LaPrAl$_{2}$O$_{6}$ (R32, rhombohedral) | r²SCAN | shear strain at the peak stress: 19 % | ideal shear strength of the (001) planes along a: 19.6 GPa